Computed values

## tetragonal BaMoN2 (space group P4/nmm, tetragonal)
DFT-r2SCAN results
mass density: 6.56 g/cm^3
ΔE vs. competing phases: 243 meV/atom
atomisation energy per atom: 4.98 eV per atom
DOS at E_F: 0.52 per eV per atom

## cubic Rh2MnGa (space group Fm-3m, cubic)
DFT-r2SCAN results
mass density: 10.03 g/cm^3
ΔE vs. competing phases: -35 meV/atom
DOS at E_F: 0.32 per eV per atom

## rhombohedral Li2CaC6P (space group R3m, rhombohedral)
r²SCAN+rVV10 results
mass density: 2.15 g/cm^3
ΔE vs. competing phases: 39 meV/atom
atomisation energy per atom: 5.87 eV per atom
DOS at E_F: 0.16 per eV per atom

## tetragonal Pb2OF2 (space group P42/mcm, tetragonal)
r²SCAN+rVV10 results
mass density: 7.80 g/cm^3
ΔE vs. competing phases: 26 meV/atom
atomisation energy per atom: 4.20 eV per atom
observed: Pb2OF2 (P42/nmc): density = 8.16 g/cm³ (single crystal, measured density)